First-principles data

monoclinic Cu₃Co (C2/m, monoclinic), (010) face, 6.1 Å thick / HISS / density of states within about 0.2 eV of the Fermi energy: 0.235 states/eV per atom / spin polarization near the Fermi level: -3.18 % / largest local magnetic moment (spin contribution): 2.010 Bohr magnetons
tetragonal RhLaBN (P4/nmm, tetragonal), Y at the La position, 1 out of 8 / GGA-PBEsol / substitution energy: -0.1 eV
tetragonal GaZn₂LiSe₄ (I4̄2m, tetragonal), neutral Ga antisite on the Li site, 40-atom supercell, referenced to the pure elements / HSE (remark: doubtful: it includes the strain energy of another functional's geometry) / defect formation enthalpy ΔHf: 3.5 eV
trigonal AlNiRu₂Ti₂ (P3m1, trigonal) / r2SCAN+rVV10 / density of states within about 0.4 eV of the Fermi energy: 0.720 states/eV per atom
triclinic Ge₆TeSe₂S₃ (P1, triclinic) / PBE0 (remark: doubtful) / calculated bandgap: 1.0 eV
rhombohedral Ga₄Ag₂PdBa (R3̄m, rhombohedral), Li at the Pd position, 1 out of 4 / optB88-vdW (remark: doubtful: it includes the strain energy of another functional's geometry) / substitution energy: 0.3 eV
monoclinic Ag₂B₂SSe₃ (C2, monoclinic), (100) face, 9.0 Å thick / GGA-PBEsol / calculated bandgap: 1.5 eV
rhombohedral MoV₂TiO₆ (R3, rhombohedral) / HSE (remark: doubtful) / calculated maximum bandgap in the neighbourhood of the Fermi energy: 1.098 eV / calculated highest occupied to lowest unoccupied eigenvalue gap: 1.098 eV / largest local magnetic moment (spin contribution): 2.250 Bohr magnetons